1. Cd3Te2Cl2 in I213, on the lattice of Hg3Te2Cl2: DFT-r2SCAN mean nearest-neighbour distance 2.753 angstrom, mean distance between the cadmium site and the 4 closest atoms 2.761 angstrom
2. Mg₃CdO₄ in R3̄m, lattice parameters set to Mg₃ZnO₄ values: DFT-r2SCAN mean nearest-neighbour distance 2.079 angstrom, mean distance between the cadmium site and the 6 closest atoms 2.269 angstrom
3. Cs₃Ag₂Br in P4/mmm, lattice parameters set to Cs₃Ag₂I values: DFT-HSE06 mean nearest-neighbour distance 3.951 angstrom, mean distance between the bromine site and the 8 closest atoms 3.901 angstrom
4. SrO₃ in Aea2, shear strain of +4.5% between the [100] and [010] directions: DFT-r2SCAN mean nearest-neighbour distance 1.714 angstrom, shortest bond length from O to its first coordination sphere 1.449 angstrom, longest center-to-vertex distance in the O coordination polyhedron 1.451 angstrom